DFT results

1. NaO₂Br in No. 14, neutral vacancy on the O sublattice (VO) (4-fold site), 32-atom cell, from the pure elements: r2SCAN+rVV10 formation energy 0.22 eV
2. LaInAl in P31m, neutral In-on-Al antisite (next to 6 In and 3 La), 27-atom cell, from the pure elements: r²SCAN formation energy -0.12 eV
3. PbBa₂B₆O₁₂ in No. 148, neutral vacancy on the Ba sublattice (VBa), 42-atom cell, from the pure elements: GGA-PBEsol formation energy 7.80 eV
4. IrBa₈O₂ in No. 2, neutral native O interstitial (Oᵢ), 33-atom cell, from the pure elements: HSE (remark: doubtful: it includes the strain energy of another functional's geometry) formation energy -4.60 eV
5. AlTa₂ZrC₂ in No. 194, neutral vacancy on the Al sublattice (VAl), 48-atom cell, from the pure elements: HSE (remark: doubtful: it includes the strain energy of another functional's geometry) formation energy 3.60 eV
6. Al₄Ga₄Se₇S in No. 156, neutral Se-on-Ga antisite defect (SeGa) (site 1 of 4), 48-atom cell, from the pure elements: SevenNet-l3i5+D3(BJ) (machine-learned potential) formation energy 1.96 eV
7. Mo₂W₃S₅Se₅ in No. 8, neutral S-on-Se antisite defect (SSe) (site 2 of 5), 30-atom cell, from the pure elements: r2SCAN+D3(BJ) formation energy -0.45 eV
8. Sc₅Se₄S in No. 71, neutral vacancy on the Sc sublattice (VSc) (site 3 of 3), 30-atom cell, from the pure elements: HSE (remark: doubtful: it includes the strain energy of another functional's geometry) formation energy 0.28 eV
9. PdV₄S₈ in No. 119, neutral O in an interstitial position (Oᵢ), 26-atom cell, from the pure elements: BEEF-vdW (remark: doubtful: it includes the strain energy of another functional's geometry) formation energy -0.77 eV
10. AlGaAs₂ in No. 1, neutral vacancy on the Al sublattice (VAl) (site 2 of 3), 24-atom cell, from the pure elements: GGA-PBEsol (remark: doubtful) formation energy 3.61 eV
11. Ga7P6Sb in R3m, neutral P vacancy (site 6 of 6), 42-atom cell, from the pure elements: HSE (remark: doubtful: it includes the strain energy of another functional's geometry) formation energy 3.77 eV
12. Cu₃Ag₄ in No. 160, neutral native Cu interstitial (Cuᵢ), 28-atom cell, Ag-rich: GGA-PBEsol (remark: doubtful: the reference from which the result counts may be unsound) formation energy 1.83 eV
13. Al₃IrHf₂ in No. 166, neutral vacancy on the Ir sublattice (VIr), 24-atom cell, from the pure elements: OFR2 formation energy 3.58 eV
14. Pd₃PtFe₁₂ in No. 229, neutral vacancy on the Fe sublattice (VFe), 32-atom cell, from the pure elements: SevenNet-0 (machine-learned potential) formation energy 1.18 eV
15. AlGa₃N₂P₂ in No. 1, neutral vacancy on the N sublattice (VN) (site 3 of 4), 32-atom cell, from the pure elements: rev-vdW-DF2 (remark: doubtful: it includes the strain energy of another functional's geometry) formation energy 2.06 eV
16. HfZrGe2 in R-3m, neutral Ge vacancy, 52-atom cell, from the pure elements: PET-MAD-S 1.6 (machine-learned potential) formation energy 2.23 eV
17. Cu₃KSe₂ in No. 12, neutral native K interstitial (Kᵢ), 36-atom cell, from the pure elements: HSE (remark: doubtful: it includes the strain energy of another functional's geometry) formation energy 2.32 eV
18. CdGa2SiO6 in P-3m1, neutral Cd-on-Ga antisite, 40-atom cell, from the pure elements: r²SCAN formation energy 4.20 eV
19. Al₆GaYN₈ in No. 111, neutral Ga-on-Al antisite defect (GaAl) (site 1 of 3), 32-atom cell, from the pure elements: MACE-MPA-0 (machine-learned potential) formation energy 1.75 eV
20. Rh₂TiSi in No. 139, neutral vacancy on the Si sublattice (VSi), 32-atom cell, from the pure elements: r2SCAN+rVV10 formation energy 2.19 eV
21. TaSnS2Se2 in P-3m1, neutral Sn-on-Ta antisite, 24-atom cell, from the pure elements: revTPSS (remark: doubtful: it includes the strain energy of another functional's geometry) formation energy 1.80 eV
22. YCu3Al2 in Cmmm, neutral Y-on-Cu antisite (12-fold site), 36-atom cell, from the pure elements: HSE (remark: doubtful: it includes the strain energy of another functional's geometry) formation energy 2.68 eV
23. Fr4AuBr3 in Cmmm, neutral Au vacancy, 32-atom cell, from the pure elements: HSE formation energy 0.69 eV
24. SnLa₆P₂Se₃ in No. 2, neutral vacancy on the P sublattice (VP), 36-atom cell, from the pure elements: AM05 (remark: doubtful: it includes the strain energy of another functional's geometry) formation energy 4.02 eV
25. AgCo₂Sc₅ in No. 69, neutral vacancy on the Ag sublattice (VAg), 32-atom cell, from the pure elements: GGA-PBEsol formation energy 1.42 eV
26. AgC4NH3I in P-1, neutral C vacancy (site 4 of 4), 60-atom cell, from the pure elements: r2SCAN+rVV10 (remark: doubtful: it includes the strain energy of another functional's geometry) formation energy 3.39 eV
27. LiBa5Nb4O15 in R-3m, neutral O vacancy (site 1 of 3), 25-atom cell, from the pure elements: SevenNet-l3i5 (machine-learned potential) formation energy 5.90 eV
28. Hg₂MgTe₃ in No. 156, neutral vacancy on the Mg sublattice (VMg) (site 1 of 2), 48-atom cell, from the pure elements: GGA-PBEsol formation energy 3.14 eV
29. Sn₂RhLa₆ in No. 157, neutral native Rh interstitial (Rhᵢ), 27-atom cell, from the pure elements: r²SCAN formation energy -1.84 eV
30. Ir₄La₂GeSi₃ in No. 115, neutral vacancy on the Si sublattice (VSi) (5-fold site), 30-atom cell, from the pure elements: MACE-MPA-0 (machine-learned potential) formation energy 3.62 eV
31. Pb7SSe4Te2 in C2/m, neutral Li interstitial, 42-atom cell, from the pure elements: SCAN+rVV10 (remark: doubtful: it includes the strain energy of another functional's geometry) formation energy -0.65 eV
32. ZrTiAs2 in R3m, neutral Ti vacancy, 28-atom cell, from the pure elements: r²SCAN formation energy 2.45 eV